{"formula": "Hf(0001)/HfO2(−111) (baddeleyite type)", "xc": "r2SCAN+rVV10", "interlayer distance at the interface [Å]": 1.56}
{"formula": "film of tetragonal Mn2Au(001) on orthorhombic Ag3PS4(110)", "xc": "r2SCAN+rVV10", "shortest distance across the interface [Å]": 2.32, "dipole-induced potential shift at the interface [eV]": -0.643}